Calculated properties

Ba3ZnO4 (Cmm2, orthorhombic) | r2SCAN | bulk modulus B0 69 GPa
YCu3Al4O12 (Im-3), neutral O vacancy, O-rich | r2SCAN | formation enthalpy 2.9 eV
Ni2CuAl (Pmma, orthorhombic), (012)-oriented surface | RPBE | ΔE_ads of undissociated CO at the RPBE level -1.84 eV
tetragonal BaNi2P4 | r2SCAN | E_form -0.8 eV/atom
PtAlTe (P2_1/c, monoclinic) | r2SCAN+rVV10 | total magnetic moment per atom 0.0 μ_B/atom
T′-phase La2CuO4 | r2SCAN+U | density 6.68 g cm⁻³ | E_hull (compound itself excluded from the hull) -20 meV per atom; vs measured: La2CuO4 (Cmce): density = 7.03 g/cm³ (single crystal, annealed in N2)
Ba2HfS4 (I4/mmm, tetragonal), neutral sulfur vacancy, sulfur-rich environment | r2SCAN+rVV10 | formation enthalpy 2.5 eV
SrAg3Ru4O12 (C2/m, monoclinic) | r2SCAN | maximum local magnetic moment 1.35 μ_B | magnetisation μ0M 0.04 T | Fermi-level spin polarization magnitude 59 % | E(lowest non-FM order) − E(FM) -113 meV per magnetic atom
K2NiC2 (P-3m1, trigonal) | r2SCAN+rVV10 | G-modulus 18 GPa | Young's modulus 48 GPa
RbBa2AsO (Pnma, orthorhombic) | r2SCAN+rVV10 | calculated band gap Eg 1.0 eV
KAl4O2N3 (P-4m2, tetragonal) | r2SCAN+rVV10 | calculated band gap Eg 4.4 eV
Ba2OsO6 (P-3m1, trigonal) | r2SCAN | volume 14 Å³ per atom
MnAuHg (Amm2, orthorhombic) | r2SCAN | volume 19 Å³ per atom
GaS2 (P-1) | r2SCAN+rVV10 | volume 22 Å³ per atom
KLa2AsSe2 (P-3m1, trigonal) | r2SCAN+rVV10 | bulk modulus B0 44 GPa
Al4Si13C15PN3 (P3, trigonal), (10-10)-oriented surface | r2SCAN | surface energy γ 2.9 J/m²